{"formula": "BiSnPd₂In", "sg": "C2/m", "xc": "DFT-PBEsol", "formation energy per atom [eV atom⁻¹]": -0.37}
{"formula": "CsSrBi", "sg": "P4/nmm", "xc": "DFT (LDA)", "remark": "doubtful: it includes the strain energy of another functional's geometry", "formation energy per atom [eV atom⁻¹]": -0.76}
{"formula": "Mn2ZrWO8", "sg": "Cmmm", "xc": "DFT-HSE06", "remark": "not the ground state", "formation energy per atom [eV atom⁻¹]": -2.34}
{"formula": "AgAu₃Sr₂", "sg": "Cm", "xc": "DFT-r2SCAN", "formation energy per atom [eV atom⁻¹]": -0.69}
{"formula": "SrRbCl₂Br", "sg": "P4/mbm", "xc": "DFT-r2SCAN", "formation energy per atom [eV atom⁻¹]": -2.50}
{"formula": "Sb₄As₂TeS₃", "sg": "Cm", "xc": "MS-B86bl", "remark": "doubtful: it includes the strain energy of another functional's geometry", "formation energy per atom [eV atom⁻¹]": -0.06}
{"formula": "Zr2HfSiO8", "sg": "I-4", "xc": "DFT-r2SCAN", "formation energy per atom [eV atom⁻¹]": -3.62}
{"formula": "Li5CuSb2S8", "sg": "P1", "xc": "PET-OMAD-S (machine-learned potential)", "formation energy per atom [eV atom⁻¹]": -0.75}